Simulation summary

| Formula | Space group | Theory | Remark | Calculated largest spacing between adjacent energy levels near the Fermi level [eV] | experiment |
|---|---|---|---|---|---|
| stannite CdCu2Se4Sn | I-42m | HSE12s | doubtful | 0.820 | band gap = 0.89 eV (tetragonal) |